Calculated properties

Si(111), with one Cl on each top Si atom, etch step (*Si)2SiCl2 + Cl2(g) → (*Si)SiCl3 + *SiCl (Cl2 breaking the Si-Si back bond; once the site has reacted with 1 Cl2), 1.15 nm² cell; r2SCAN+rVV10 (remark: an adsorbed atom starts beneath the surface; includes the strain of a crowded layer); ZPE correction to E_ads before reaction 0.01 eV
interstitial O near the interface of SiO2 on the polar faces of 4H-SiC, 0.6 Å into the amorphous SiO2 from interface 2, the C face, (000-1), of 4H-SiC against SiO2, bonded to 1 C + 2 Si at charge +2, bonded to 2 Si at charge -2; TASK (remark: one site in one model; a metastable level in HSE06; the same calculation in HSE06 missed its lab check); Et − Ev (0/-1), 4H-SiC 2.50 eV; Et − Ev (-1/-2), 4H-SiC 2.38 eV
α-quartz GeO2 (space group #152), germanium vacancy, spin state with total moment 1 μB for defect charge -1 and 0 μB for defect charge -2, metastable form of the defect at charge -1; DD-r2SCAN (remark: one charge is never the lowest (negative U)); mass-weighted atomic displacement between the relaxed -1 and -2 charge states 7.59 amu^½ Å; largest atom displacement on changing charge state, -1/-2 1.06 Å
MgSiO3 in non-crystalline form, reaction Si-O + H2 → Si-H + H-O of one molecule with one Si-O bond, average of 3 typical bonds; r2SCAN on r2SCAN+rVV10 geometries (remark: barely checked against measurements; a learned potential made the glass; probably about 0.2 eV too low, to judge by coupled cluster on molecules; the search is unsure in glasses with a metal; at some sites a higher saddle may lie on the way; at some sites it includes the molecule's move from another atom, where it may react more easily); barrier height from the molecule's lowest-energy configuration adjacent to the bond 2.07 eV